1. BaGa4Se7 [Pc]: r2SCAN+rVV10 shifted to the HSE06 gap calculated energy difference ΔE (absorption onset minus band gap) 0.19 eV, photon energy at which the direct absorption coefficient reaches 10 μm⁻¹ 3.51 eV, direct optical absorption coefficient α at λ = 589 nm 0.00 per μm, ideal PCE at 0.5 μm absorber thickness (direct transitions only) 7.6 %